## MgPb2Se5Sn2 [Imm2, no. 44]
PBEsol results
calculated bandgap energy: 0.00 eV

## ordered ZrTa0.5Nb0.5O4F [P2, no. 3]
HSE06 results
lowest zone-centre optic mode frequency (negative when imaginary): 96.20 cm⁻¹

## AgZn2I5 [P1]
r2SCAN results
remark: without LO-TO splitting
highest-frequency Γ mode without LO–TO splitting: 206 cm⁻¹

## Au4PdY [F-43m, no. 216]
r2SCAN-L results
density of states within about 0.2 eV of the Fermi energy: 0.576 states/eV per atom